Computed values

Formula & Theory & Remark & Activation energy for adatom hopping in the second easiest direction [eV] \\
\hline
single Ag adatom on bare rutile TiO2(110) & rev-vdW-DF2 & the same calculation in r2SCAN+rVV10 missed its lab check on barriers; the search for paths was incomplete; depends on the slab's thickness & 0.345 \\